With hybrid DFT (HSE06), we obtain for the (100) surface of Sr2HfS4 in Pbam (18.2 Å film) an ionization energy of 5.7 eV.
With hybrid DFT (HSE06), we obtain for an isolated sheet of Zr3S2Se4 an ionization energy of 6.4 eV.
Calculations on the (110) Fr2KAlCl6 surface in Fm-3m, cubic (film thickness 15.0 Å) with DFT (r2SCAN) yield an ionization energy of 6.5 eV.
Calculations on the (110) KAuC2 surface in P4/mmm, tetragonal (film thickness 12.0 Å) with HSE12 yield an ionization energy of 5.8 eV.
Calculations on the (10-11) surface of Tl2CrF6 in P-3m1 (10.4 Å film) with DFT (r2SCAN) yield an ionization energy of 7.1 eV.
With hybrid DFT (HSE06), we obtain for an isolated sheet of Cu2SnBr6 an ionization energy of 6.8 eV.
Calculations on the (10-10) SnGe surface in P63/mmc, hexagonal (11.2-Å-thick slab passivated with hydrogen) with DFT (r2SCAN) yield an ionization energy of 4.5 eV.
With optB88-vdW, we obtain for an isolated sheet of HfSn3S5Se3 in Pm, monoclinic (2 layers thick) an ionization energy of 6.3 eV.
Calculations on a neutral vacant vanadium site in a sheet of MgV2O2F8 (supercell size: 26 atoms) with LDA+U (remark: doubtful) yield an ionization energy of 9.3 eV.
With DFT (LDA), we obtain for a sheet of Hf2PtSe4Te2 in Cm (1 layer) (remark: doubtful) an ionization energy of 4.9 eV.
Calculations on the (11-20) surface of Hg2Zn3SeTe4 in R3m (6.5 Å film) with hybrid DFT (HSE06) yield an ionization energy of 5.7 eV.
With TASK, we obtain for the (010) BeCdSe2 surface in Pna21, orthorhombic (film thickness 11.9 Å) an ionization energy of 6.2 eV.